Calculated properties

YAu2 [I4/mmm], (001) surface, 8.9 Å film
functional: r2SCAN
WF: 4.66 eV

hexagonal YMnC2 [#194], neutral manganese vacancy defect, calculated in a cell of 32 atoms
functional: PBEsol+DMFT
maximum long-time d-shell magnetic moment in the paramagnetic phase: 2.669 μ_B
highest instantaneous on-site magnetic moment of the d electrons: 3.051 μ_B

Sr2Ga2Ge [C2/m], (010) surface, 8.4 Å film
functional: HISS
remark: doubtful: it includes the strain energy of another functional's geometry
E_surf: 0.77 J/m2

(0 0 1)-oriented orthorhombic KLiCu2Cl4 surface [#23], 4.0 Å thick film
functional: HISS
calculated VBM–CBM gap: 5.03 eV

rhombohedral Ca3Au4Sn [#166]
functional: r²SCAN+SOC
density of states N(E) averaged over approximately EF ± 0.4 eV: 0.375 states/eV per atom

tetragonal MgCd2ZnSe4 [#111], neutral antisite zinc on the cadmium sublattice, 32-atom cell, μi = μi(pure element)
functional: WC
remark: doubtful: it includes the strain energy of another functional's geometry
formation energy: 0.02 eV

(1 1 0)-oriented tetragonal Ru2PtNiAl4 surface [#123], 4.3 Å thick film
functional: HSE06
WF: 4.97 eV

orthorhombic FrCuO [#63], fluorine replacing oxygen, 12.5% F doping
functional: HSE06
calculated largest energy gap near the Fermi level: 1.395 eV
calculated gap between the highest occupied and lowest unoccupied levels: 0.000 eV

rhombohedral La4Cs4Se3STe4 [#160]
functional: PET-OMAD-S (machine-learned potential)
Hill shear modulus: 13.18 GPa
VRH-averaged elastic modulus E: 34.19 GPa
stiffness matrix element C11: 43.12 GPa
stiffness matrix element C12: 17.46 GPa
stiffness matrix element C13: 20.10 GPa
stiffness matrix element C33: 53.09 GPa

cubic Mg4Pt4ZnIn3 [#215]
functional: HSE06
calculated VBM–CBM gap: 0.00 eV

(0 0 1)-oriented orthorhombic Pt3Si surface, 5.5 Å thick film
functional: r2SCAN
E_surf: 1.70 J/m2

(1 0 1)-oriented tetragonal K2SCl4Br2 surface [#87], 17.0 Å thick film
functional: r2SCAN
EA: 4.48 eV

Ba2Ag6As5 [I4/mmm], (101) surface, 4.5 Å film
functional: BEEF-vdW
remark: doubtful: it includes the strain energy of another functional's geometry
E_surf: 0.53 J/m2

orthorhombic Ta5Mo [#65]
functional: HISS
calculated VBM–CBM gap: 0.00 eV

monoclinic PbCd3Se4 [#6]
functional: MACE-MPA-0+D3(BJ) (machine-learned potential)
bulk modulus: 25 GPa

(0 1 0)-oriented monoclinic ZrWMoN2 surface [#9], 10.4 Å thick film
functional: TM
WF: 3.37 eV

orthorhombic TaNb12Sb3 [#47], neutral antisite antimony on the niobium sublattice (site 2 of 5), 32-atom cell, μi = μi(pure element)
functional: r2SCAN
formation energy: 1.99 eV

SnTiPtSe6 [P312]
functional: r²SCAN+D3(BJ)
ΔHf: -0.66 eV/atom

monoclinic Ta2PdSe6 [#12], bismuth replacing selenium (site 2 of 3), on 1 of 18 sublattice sites
functional: HISS
density of states N(E) averaged over approximately EF ± 0.4 eV: 0.171 states/eV per atom

(1 0 1)-oriented tetragonal Fe4CoAl surface [#123], 10.7 Å thick film
functional: r²SCAN+rVV10
remark: doubtful: it includes the strain energy of another functional's geometry
E_surf: 2.60 J/m2

CaSn4Se6 [Cmm2], (100) surface, 8.7 Å film
functional: rMS-RPBEl
remark: doubtful: it includes the strain energy of another functional's geometry
E_surf: 0.12 J/m2

(10-10)-oriented hexagonal Zr3FeAl3Si2 surface [#189], 5.7 Å thick film
functional: r²SCAN+rVV10
WF: 3.71 eV

(1 1 0)-oriented orthorhombic ZrCuGaSe3 surface [#63], 10.8 Å thick film
functional: HSE06
IP: 5.47 eV

RbKAgP [Amm2], neutral Ag-on-Rb antisite, 32-atom cell
functional: HSE06
calculated largest energy gap near the Fermi level: 1.440 eV
calculated gap between the highest occupied and lowest unoccupied levels: 1.440 eV